Calculated properties

Within binary-encounter-Bethe (BEB) theory on G0W0 levels//ωB97X-D3(BJ), gaseous P(CF3)2 (name: bis(trifluoromethyl)phosphorus) (remark: not checked against measurements) is found to have a 100 eV total electron ionisation (EI) cross-section of 12.7 Å², a 200 eV total electron ionisation (EI) cross-section of 11.5 Å², a 500 eV total electron ionisation (EI) cross-section of 7.52 Å² and a 1000 eV total electron ionisation (EI) cross-section of 4.78 Å².
Within binary-encounter-Bethe (BEB) theory on G0W0 levels//ωB97X-D3(BJ), gaseous HfMeF3 (name: trifluoro(methyl)hafnium) (remark: not checked against measurements) is found to have a 100 eV total electron ionisation (EI) cross-section of 10.3 Å², a 200 eV total electron ionisation (EI) cross-section of 9.01 Å², a 500 eV total electron ionisation (EI) cross-section of 5.72 Å² and a 1000 eV total electron ionisation (EI) cross-section of 3.59 Å².
gaseous ScCl3(NCMe) (name: (acetonitrile)trichloroscandium) was studied in binary-encounter-Bethe (BEB) theory on G0W0 levels//ωB97X-D3(BJ) (remark: not checked against measurements), where its 100 eV total electron ionisation (EI) cross-section equals 19.7 Å², its 200 eV total electron ionisation (EI) cross-section equals 15.4 Å², its 500 eV total electron ionisation (EI) cross-section equals 8.92 Å² and its 1000 eV total electron ionisation (EI) cross-section equals 5.38 Å².
gaseous As(NCO)3 (name: tris(isocyanato)arsine) was studied in binary-encounter-Bethe (BEB) theory on G0W0 levels//ωB97X-D3(BJ) (remark: not checked against measurements), where its 100 eV total electron ionisation (EI) cross-section equals 16.5 Å², its 200 eV total electron ionisation (EI) cross-section equals 13.9 Å², its 500 eV total electron ionisation (EI) cross-section equals 8.55 Å² and its 1000 eV total electron ionisation (EI) cross-section equals 5.28 Å².
Within binary-encounter-Bethe (BEB) theory on G0W0 levels//ωB97X-D3(BJ), gaseous CF3CF=CH2 (name: 2,3,3,3-tetrafluoropropene) (remark: not checked against measurements) is found to have a 100 eV total electron ionisation (EI) cross-section of 10.0 Å², a 200 eV total electron ionisation (EI) cross-section of 9.04 Å², a 500 eV total electron ionisation (EI) cross-section of 5.88 Å² and a 1000 eV total electron ionisation (EI) cross-section of 3.72 Å².
Within binary-encounter-Bethe (BEB) theory on G0W0 levels//ωB97X-D3(BJ), gaseous WCl5(NHMe) (name: pentachloro(methylamido)tungsten) (remark: not checked against measurements) is found to have a 100 eV total electron ionisation (EI) cross-section of 26.9 Å², a 200 eV total electron ionisation (EI) cross-section of 20.8 Å², a 500 eV total electron ionisation (EI) cross-section of 12.0 Å² and a 1000 eV total electron ionisation (EI) cross-section of 7.21 Å².
gaseous GeCl3(NHMe) (name: trichloro(methylamino)germane) was studied in binary-encounter-Bethe (BEB) theory on G0W0 levels//ωB97X-D3(BJ) (remark: not checked against measurements), where its 100 eV total electron ionisation (EI) cross-section equals 17.6 Å², its 200 eV total electron ionisation (EI) cross-section equals 13.7 Å², its 500 eV total electron ionisation (EI) cross-section equals 7.85 Å² and its 1000 eV total electron ionisation (EI) cross-section equals 4.71 Å².
Within binary-encounter-Bethe (BEB) theory on G0W0 levels//ωB97X-D3(BJ), gaseous LaCl3(thf) (name: trichloro(tetrahydrofuran)lanthanum) (remark: not checked against measurements) is found to have a 100 eV total electron ionisation (EI) cross-section of 26.9 Å², a 200 eV total electron ionisation (EI) cross-section of 21.0 Å², a 500 eV total electron ionisation (EI) cross-section of 12.2 Å² and a 1000 eV total electron ionisation (EI) cross-section of 7.33 Å².
gaseous AlF2Br (name: bromodifluoroaluminium) was studied in binary-encounter-Bethe (BEB) theory on G0W0 levels//ωB97X-D3(BJ) (remark: not checked against measurements), where its 100 eV total electron ionisation (EI) cross-section equals 8.18 Å², its 200 eV total electron ionisation (EI) cross-section equals 6.76 Å², its 500 eV total electron ionisation (EI) cross-section equals 4.13 Å² and its 1000 eV total electron ionisation (EI) cross-section equals 2.55 Å².
Within binary-encounter-Bethe (BEB) theory on G0W0 levels//ωB97X-D3(BJ), gaseous GeO(OH) (name: hydroxooxogermanium) (remark: not checked against measurements) is found to have a 100 eV total electron ionisation (EI) cross-section of 6.72 Å², a 200 eV total electron ionisation (EI) cross-section of 5.54 Å², a 500 eV total electron ionisation (EI) cross-section of 3.35 Å² and a 1000 eV total electron ionisation (EI) cross-section of 2.06 Å².
Within binary-encounter-Bethe (BEB) theory on G0W0 levels//ωB97X-D3(BJ), gaseous Hf(CH2SiMe3)Cl3 (name: trichloro(trimethylsilylmethyl)hafnium) (remark: not checked against measurements) is found to have a 100 eV total electron ionisation (EI) cross-section of 28.9 Å², a 200 eV total electron ionisation (EI) cross-section of 22.3 Å², a 500 eV total electron ionisation (EI) cross-section of 12.8 Å² and a 1000 eV total electron ionisation (EI) cross-section of 7.67 Å².
Within binary-encounter-Bethe (BEB) theory on G0W0 levels//ωB97X-D3(BJ), gaseous AsBr3 (name: arsenic tribromide) (remark: not checked against measurements) is found to have a 100 eV total electron ionisation (EI) cross-section of 15.4 Å², a 200 eV total electron ionisation (EI) cross-section of 11.3 Å², a 500 eV total electron ionisation (EI) cross-section of 6.27 Å² and a 1000 eV total electron ionisation (EI) cross-section of 3.70 Å².